First-principles data

formula; symmetry; functional; result
trigonal TlBiMnBr6; No. 163; r2SCAN+U+rVV10; "m_e* (DOS) 3.4 m0; effective conduction band density of states (300 K) 1.6e+20 per cm³; CB1–CB2 separation within the CBM spin channel 0.01 eV; valence-band hole effective mass 1.6 m0; m_h* (DOS) 2.3 m0; effective density of states in the valence band at 300 K 9e+19 per cm³"
monoclinic RbCrP2Se4S3; No. 5; r2SCAN+rVV10; "m_e* (DOS) 5.9 m0; effective conduction band density of states (300 K) 3.6e+20 per cm³; CB1–CB2 separation within the CBM spin channel 0.04 eV; valence-band hole effective mass 3.8 m0; m_h* (DOS) 3.9 m0; effective density of states in the valence band at 300 K 1.9e+20 per cm³"
Fe3Al5O12; C2/m; r2SCAN+U; "m_e* (DOS) 14 m0; effective conduction band density of states (300 K) 1.3e+21 per cm³; CB1–CB2 separation within the CBM spin channel 0.00 eV; valence-band hole effective mass 21 m0; m_h* (DOS) 13 m0; effective density of states in the valence band at 300 K 1.2e+21 per cm³"
vistepite (Mn4SnH2Si4B2O18); -; r2SCAN+U; "m_e* (DOS) 0.42 m0; effective conduction band density of states (300 K) 6.8e+18 per cm³; CB1–CB2 separation within the CBM spin channel 1.56 eV; spin splitting between the conduction band edges 0.02 eV; valence-band hole effective mass 9.6 m0; m_h* (DOS) 6.3 m0"
monoclinic GaSiTe3; No. 12; r2SCAN+rVV10; "m_e* (DOS) 0.85 m0; effective conduction band density of states (300 K) 2e+19 per cm³; energy distance from the lowest conduction band to the next 0.44 eV; valence-band hole effective mass 0.70 m0; m_h* (DOS) 2.7 m0; effective density of states in the valence band at 300 K 1.1e+20 per cm³"
orthorhombic La2CuScS5; No. 62; r²SCAN; "m_e* (DOS) 0.67 m0; effective conduction band density of states (300 K) 1.4e+19 per cm³; energy distance from the lowest conduction band to the next 0.27 eV; valence-band hole effective mass 2.1 m0; m_h* (DOS) 1.8 m0; effective density of states in the valence band at 300 K 5.9e+19 per cm³"
orthorhombic Sr3SiO; No. 62; r2SCAN+rVV10; "m_e* (DOS) 0.28 m0; effective conduction band density of states (300 K) 3.6e+18 per cm³; energy distance from the lowest conduction band to the next 0.01 eV; valence-band hole effective mass 0.26 m0; m_h* (DOS) 0.46 m0; effective density of states in the valence band at 300 K 7.7e+18 per cm³"
CuAu-ordered Ga2SbAs; P-4m2; r2SCAN+rVV10; "m_e* (DOS) 0.038 m0; effective conduction band density of states (300 K) 1.9e+17 per cm³; energy distance from the lowest conduction band to the next 0.95 eV; valence-band hole effective mass 0.27 m0; m_h* (DOS) 0.69 m0; effective density of states in the valence band at 300 K 1.4e+19 per cm³"
triclinic Li4IrO5; No. 2; r²SCAN; "m_e* (DOS) 13 m0; effective conduction band density of states (300 K) 1.2e+21 per cm³; CB1–CB2 separation within the CBM spin channel 0.00 eV; valence-band hole effective mass 11 m0; m_h* (DOS) 7.7 m0; effective density of states in the valence band at 300 K 5.3e+20 per cm³"
cubic Cs4PaU3S12; No. 229; r2SCAN+rVV10; "m_e* (DOS) 7.4 m0; effective conduction band density of states (300 K) 5e+20 per cm³; CB1–CB2 separation within the CBM spin channel 0.00 eV; valence-band hole effective mass 0.63 m0; m_h* (DOS) 2.9 m0; effective density of states in the valence band at 300 K 1.3e+20 per cm³"
tetragonal Li6ZnO4; No. 137; r²SCAN; "m_e* (DOS) 0.61 m0; effective conduction band density of states (300 K) 1.2e+19 per cm³; energy distance from the lowest conduction band to the next 1.20 eV; valence-band hole effective mass 3.5 m0; m_h* (DOS) 3.9 m0; effective density of states in the valence band at 300 K 2e+20 per cm³"
C8H12ClN3O; P-1; r2SCAN+rVV10; "m_e* (DOS) 5.6 m0; effective conduction band density of states (300 K) 3.3e+20 per cm³; energy distance from the lowest conduction band to the next 0.02 eV; valence-band hole effective mass 5.4 m0; m_h* (DOS) 6.9 m0; effective density of states in the valence band at 300 K 4.6e+20 per cm³"
tetragonal RbTlIn2Br8; No. 82; r2SCAN+rVV10; "m_e* (DOS) 2.4 m0; effective conduction band density of states (300 K) 9.4e+19 per cm³; energy distance from the lowest conduction band to the next 0.42 eV; valence-band hole effective mass 4.4 m0; m_h* (DOS) 6.9 m0; effective density of states in the valence band at 300 K 4.5e+20 per cm³"
C16H16CuO4; P-1; r2SCAN+rVV10; "m_e* (DOS) 13 m0; effective conduction band density of states (300 K) 1.1e+21 per cm³; CB1–CB2 separation within the CBM spin channel 0.00 eV; spin splitting between the conduction band edges 0.82 eV; valence-band hole effective mass 10 m0; m_h* (DOS) 5.5 m0"
cubic yttrium ruthenate (Y2Ru2O7); No. 227; r²SCAN; "m_e* (DOS) 1.2 m0; effective conduction band density of states (300 K) 3.3e+19 per cm³; CB1–CB2 separation within the CBM spin channel 0.26 eV; valence-band hole effective mass 2.1 m0; m_h* (DOS) 2.0 m0; effective density of states in the valence band at 300 K 7e+19 per cm³"
hexagonal CsScPo2; No. 194; r2SCAN+rVV10; "m_e* (DOS) 1.6 m0; effective conduction band density of states (300 K) 5.3e+19 per cm³; energy distance from the lowest conduction band to the next 0.06 eV; valence-band hole effective mass 0.45 m0; m_h* (DOS) 1.7 m0; effective density of states in the valence band at 300 K 5.4e+19 per cm³"